| compound | case | theory | remark | result |
|---|---|---|---|---|
| α-cristobalite SiO2(101) surface with 4.9 single silanol groups per nm² | band of the O-H stretch of weakly hydrogen-bonded OH bonded to Si (the lower in wavenumber of 2 such; one mode per cell) at the reacting site before the step Mg-O-H* + Hf(NMe2)4 → Mg-O-Hf(NMe2)3* + HNMe2 (earlier: MgCp2 binds at O-H and loses Cp as CpH, then H2O replaces the grafted group's Cp with OH, releasing CpH), 1.6 nm² supercell | r²SCAN+rVV10 | other bonds also changed, which the equation doesn't show | mean length of the stretching bonds 0.972 Å; Cartesian force constant between the bond's two atoms (along the bond) 45.8 eV/Å²; hydrogen-bond length from H to O 2.28 Å |
| WO3(001) (monoclinic, clean surface) | band of the W-O stretch of O bonded to Mo and W (mixed with the Mo-O stretch of O bonded to Mo and W; Mo-Cl stretch of Cl bonded to Mo; one mode per cell) at the reacting site after the step MoO2Cl2 → MoO2Cl* + Cl*, 1.1 nm² supercell | r²SCAN+rVV10 | the product may have lower forms | mean length of the stretching bonds 1.926 Å; Cartesian force constant between the bond's two atoms (along the bond) 9.3 eV/Å² |
| AlN(10-10) with NH2 and H coadsorbed one per site on all first-layer Al and N atoms respectively | band of the Al-N stretch of NH2 bonded to Al (one mode per cell) at the reacting site after the step N-H* + Hf(NEtMe)4 → N-Hf(NEtMe)3* + HNEtMe, 0.9 nm² supercell | r²SCAN+rVV10 | the product may have lower forms | mean length of the stretching bonds 1.825 Å |
| (0001) face of beta-Si3N4 carrying 6.0 NH2 sites and 6.0 NH sites per nm² | band of the antisymmetric N-H stretch of hydrogen-bonded NH2 bonded to Si (one mode per cell) at the reacting site after the step N-H* + RuCp2 → N-Ru(C5H5)* + CpH, 1.5 nm² supercell | HSE06-D3(BJ) | the product may have lower forms | mean length of the stretching bonds 1.009 Å |
| clean (110) surface of molybdenum | band of the antisymmetric N-C stretch of CH3 bonded to N (mixed with the rock of CH3 bonded to N; one mode per cell) at the reacting site before the step NMe2* → MeN=CH2* + H* (earlier: NMe2 is adsorbed alone), 1.1 nm² supercell | PBEsol | - | mean length of the stretching bonds 1.464 Å |
| clean (0001) surface of ruthenium | band of the symmetric Ti-Cl stretch of Cl bonded to Ru and Ti (mixed with the Ti-Cl stretch of Cl bonded to two Ru and Ti; Ru-Ti stretch of Ti bonded to three Cl and Ru; one mode per cell) at the reacting site after the step TiCl4 → TiCl3* + Cl*, 1.0 nm² supercell | PBEsol | the product may have lower forms | mean length of the stretching bonds 2.321 Å |
| bare InP(110) surface | band of the antisymmetric Si-C stretch of CH3 bonded to Si (mixed with the rock of CH3 bonded to Si; one mode per cell) at the reacting site after the step SiMe3(NMe2) → SiMe3* + NMe2*, 1.5 nm² supercell | rev-vdW-DF2 | the product may have lower forms | mean length of the stretching bonds 1.882 Å |
| pristine α-Al2O3(0001) | band of the Al-O stretch of O bonded to two Al and Hf (mixed with the Al-O stretch of O bonded to three Al and Hf; one mode per cell) at the reacting site before the step HfCl3* → HfCl2* + Cl* (earlier: HfCl4 dissociates at its bond to Cl), 1.4 nm² supercell | PBEsol | other bonds also changed, which the equation doesn't show | mean length of the stretching bonds 1.787 Å |
| clean (111) surface of iridium | band of the symmetric C-H stretch of CH3 bonded to Pt (2 modes per cell) at the reacting site after the step Pt(MeCp)Me3 → Pt(MeCp)Me2* + Me*, 1.0 nm² supercell | PBEsol | other bonds also changed, which the equation doesn't show; the product may have lower forms | mean length of the stretching bonds 1.103 Å |
| clean (110) surface of tungsten | band of the symmetric W-O stretch of O bonded to Mo and two W (mixed with the Mo-O stretch of O bonded to Mo and two W; one mode per cell) at the reacting site after the step MoO2Cl2 → MoO2Cl* + Cl*, 1.1 nm² supercell | PBEsol | the product may have lower forms | mean length of the stretching bonds 2.068 Å |
| bare InAs(110) | band of the Hf-Cl stretch of Cl bonded to Hf (the lower in wavenumber of 2 such; one mode per cell) at the reacting site after the step HfCl4 → HfCl3* + Cl*, 1.6 nm² cell | r²SCAN+rVV10 | the product may have lower forms | mean length of the stretching bonds 2.333 Å |
| otherwise H-terminated Si(110) | band of the Si-H stretch of SiH bonded to three Si (2 modes per cell) beside the reacting site before the step SiH2Cl2(g) → SiH2Cl* + Cl* (at two bonded surface atoms (bare Ge and bare Ge)), 1.3 nm² supercell | rev-vdW-DF2 | - | mean length of the stretching bonds 1.509 Å |
| hydroxyl-terminated monoclinic HfO2(-111) with 2.3 terminal and 2.3 bridged OH per nm² | band of the W-F stretch of F bonded to Hf and W (mixed with the Hf-F stretch of F bonded to Hf and W; skeletal bend at W bonded to five F and two O; one mode per cell) at the reacting site after the step O-H* + WF6 → O-WF5* + HF, 1.3 nm² supercell | r²SCAN+rVV10 | other bonds also changed, which the equation doesn't show; the product may have lower forms | mean length of the stretching bonds 2.098 Å; Cartesian force constant between the bond's two atoms (along the bond) 4.1 eV/Å²; share of the named motion in the band 37 % |
| amorphous InGaZnO4 slab bearing 6.9 OH per square nanometer of surface | band of the Ga-O stretch of O bonded to Ga and Mo (mixed with the symmetric Mo-O stretch of O bonded to Ga and Mo; the lower in wavenumber of 2 such; one mode per cell) at the reacting site after the step O-H* + O-MoO2Cl* → (O)2MoO2* + HCl (earlier: MoO2Cl2 binds at O-H and loses Cl as HCl), 1.2 nm² supercell | PBEsol | one small patch, and a learned potential made the glass; the product may have lower forms | mean length of the stretching bonds 1.876 Å |
| clean (111) surface of rhodium | band of the Al-Cl stretch of Cl bonded to Al (one mode per cell) at the reacting site after the step AlCl3 → AlCl2* + Cl*, 1.0 nm² supercell | PBEsol | the product may have lower forms | mean length of the stretching bonds 2.102 Å |
| bare β-Ga2O3(010) | band of the Mo-O stretch of O bonded to Mo (one mode per cell) at the reacting site after the step MoO2Cl2 → MoO2Cl* + Cl*, 1.4 nm² cell | PBEsol | other bonds also changed, which the equation doesn't show; the product may have lower forms | mean length of the stretching bonds 1.676 Å |
| H-saturated Ge(100)-2×1 (two H per dimer, one on each Ge) | band of the antisymmetric C-H stretch of CH3 bonded to N (one mode per cell) at the reacting site after the step Ge-H* + Hf(NEtMe)4 → Ge-NEtMe* + HfH(NEtMe)3, 1.3 nm² supercell | PBEsol | the product may have lower forms | mean length of the stretching bonds 1.105 Å |
| bare Cu(111) | band of the antisymmetric N-C stretch of CH3 bonded to N (mixed with the rock of CH3 bonded to N; the higher in wavenumber of 2 such; one mode per cell) at the reacting site after the step SiMe3(NMe2) → SiMe3* + NMe2*, 0.9 nm² cell | r²SCAN+rVV10 | the product may have lower forms | mean length of the stretching bonds 1.465 Å; Cartesian force constant between the bond's two atoms (along the bond) 18.3 eV/Å²; share of the named motion in the band 53 % |